Computed values

Compound	Space group	Method	Average ε∞	n_avg (long-wavelength limit, mean over directions)	Extraordinary minus ordinary refractive index	experimental value
rock-salt SrSe	Fm-3m	PBEsol	5.402	2.324	0.000	electronic permittivity = 4.8 (rock-salt), refractive index = 2.22 (at 589 nm)